First-principles data

At the optB88-vdW//r2SCAN+rVV10 level, the reaction Ru(tmm)(CO)3 → RuC7H6O3* (in which its C bonds to the surface's O; Ru(tmm)(CO)3 = tricarbonyl(trimethylenemethane)ruthenium) on bare a-HfO2 (lateral cell area: 1.19 nm²) (remark: r2SCAN+rVV10 missed its lab check on barriers; one patch of a glass that a learned potential made; the adsorbed molecule has a nearly broken bond) shows an activation barrier (from the adsorbed state) of 0.30 eV.

According to transition-state theory on rev-vdW-DF2//r2SCAN+rVV10, bis(cyclopentadienyl)nickel adsorbed on a full inhibitor layer of (dimethylamino)trimethylsilane (bound by SiMe3(NMe2) + H* → SiC3H9* + C2H7N; 0.7 per nm²) on methylated amorphous SiO2 with 2.8 Si-CH3/nm² and 1.4 OH/nm² (model of SiOCH) (10 Pa gas pressure, 1.45 nm² cell) (remark: not checked against measurements; one patch of a glass that a learned potential made; the slab may have a lower form; with estimated vibrations) has a log10 of the equilibrium fractional coverage by the intact molecule, ignoring reactions (250 °C) of -7.9.

At the transition-state theory on optB88-vdW//r2SCAN+rVV10 level, bis(ethylcyclopentadienyl)ruthenium adsorbed on a full inhibitor layer of imidazole (bound by imidazole → C3H3N2* + ½ H2; 3.9 per nm²), less one molecule per cell, on clean TiN(100) (10 Pa gas pressure, 1.78 nm² cell) (remark: not checked against measurements; the inhibitors move aside, over an unknown barrier; with estimated vibrations) shows a log10 of the equilibrium fractional coverage by the intact molecule, ignoring reactions (250 °C) of 0.0.

At the r2SCAN+rVV10 level, the reaction Ru(EtCp)2 → C14H17Ru* + H* (by C-H scission; Ru(EtCp)2 = bis(ethylcyclopentadienyl)ruthenium) at a full inhibitor layer of (dimethylamino)dimethyl(octyl)silane (bound by SiMe2(nOct)(NMe2) → SiC12H28N* + ½ H2; 1.9 per nm²), less one molecule per cell, on bare Ru(0001) surface (lateral cell area: 1.57 nm²) (remark: the reference layer relaxed to a lower form) shows a reacting C-H distance at the transition state of 1.60 Å, a reacting H-Ru distance at the transition state of 1.66 Å and a reacting C-Ru distance at the transition state of 2.08 Å.

According to transition-state theory on rev-vdW-DF2//r2SCAN+rVV10, the reaction [C6H5S]* + Ru(tmm)(CO)3 → [C6H5S]Ru(tmm)(CO)2* + CO (Ru(tmm)(CO)3 = tricarbonyl(trimethylenemethane)ruthenium) at a full inhibitor layer of benzenethiol (bound by PhSH → C6H5S* + ½ H2; 5.4 per nm²) on bare Cu(111) surface (10 Pa gas pressure, 1.48 nm² cell) (remark: not checked against measurements; from a constrained structure, not a true saddle; with estimated vibrations) has a log10 of the rate constant of the reaction from the adsorbed state in s⁻¹ (250 °C) of -80.6.

According to transition-state theory on r2SCAN+rVV10, (tert-butylimido)tris(dimethylamido)tantalum adsorbed on a full inhibitor layer of aniline (bound by aniline → C6H6N* + ½ H2; 2.7 per nm²), less one molecule per cell, on bare W(110) (1.48 nm² cell, gas at 10 Pa) (remark: not checked against measurements; its electronic state is in doubt; with estimated vibrations) has a log10 of the equilibrium fractional coverage by the intact molecule, ignoring reactions (250 °C) of -5.2.